Simulation summary

With DFT (PBE), we obtain for Sc5In2N7 (C2/m) (C2/m order with 33% unlike pairs) an energy relative to the C2/m order with 38% unlike pairs of 0.052 meV/atom.